Simulation summary

Task: estimate the PBE result for cubic Cd$_{3}$Sb$_{2}$P$_{4}$ (space group P-43m).
Answer: enthalpy of formation 0.18 eV/atom